With HSE06, we obtain for O₃RuTi [R3c, #161] a calculated smallest direct gap of 1.399 eV.

As measured, unstrained CdSiP2 (I-42d) has a smallest direct gap of 2.71 eV (300 K, reflectance spectra). As measured, unstrained CdSiP2 (chalcopyrite, I-42d) has a hole mass of 0.7 m_e. With HSE06, we obtain for cadmium silicon phosphide chalcopyrite (under biaxial strain of +1.5% in the (001) plane) a calculated smallest direct gap of 1.877 eV, a direction-averaged hole mass mh (harmonic mean) of 0.289 mₑ, an E_strain of 3.102 meV per atom and a mean biaxial stress (tension positive) of 1.532 GPa.